| crystal | space group | case | theory | remark | isotropic ⁶⁹Ga hyperfine coupling a [MHz] | axial ⁶⁹Ga hyperfine coupling b (A∥ = a + 2b) [MHz] |
|---|---|---|---|---|---|---|
| wurtzite GaN | P63mc | N on Ga's site, charge -1, spin 1/2, about Cs symmetry, nucleus: Ga with 4 N at 1.91 to 1.98 Å, 3.0 Å from the atom with the most spin, mean of 2 alike | r²SCAN on HSE06 geometries | the isotropic part lacks core polarization; in a test radical the isotropic part was over 25% off the all-electron value | 68.3 | 4.90 |